Computed values

Crystal & Case & Functional & Remark & Result \\
\hline
SiCH₃ adsorbate on Pt(111) & - & optB88-vdW//rev-vdW-DF2 & the same calculation in rev-vdW-DF2 missed its lab check & ΔE_form with CH₄, SiH₄ and H₂ gases as the energy reference -2.24 eV \\
extra O atom at an interstitial site near the amorphous Al₂O₃/amorphous InGaZn₄O₇ interface & 0.7 Å into the amorphous Al2O3 from interface 1, bonded to 1 Al + 3 Zn at charge +1, bonded to 1 Al + 1 Ga + 1 Zn at charge -2, Fermi level at the VBM of amorphous InGaZn4O7, against O2 molecules & DFT-r2SCAN & one site in one model; the defect moves or rebonds away from this site; not converged with the cell's size; its depth differs with its charge; not checked against measurements & defect formation energy in charge state +1 1.06 eV \\
H interstitial in amorphous In-Ta-O (In:Ta = 5:1) & average over sites, Fermi energy at the conduction band bottom, with respect to ½H₂ & HISS & a learned potential made the glass; not checked against measurements; single trapped electrons weren't searched, and may be lower in hybrids & formation energy in charge state +1 -0.30 eV; formation energy in charge state -1 (hydride configurations only for charge -1) 0.65 eV \\
CH₃CH₂CH₂C adsorbate on Ir(100) & - & RPBE//rev-vdW-DF2 & the same calculation in rev-vdW-DF2 missed its lab check & formation energy referenced to gas-phase CH₄ and H₂ 3.04 eV \\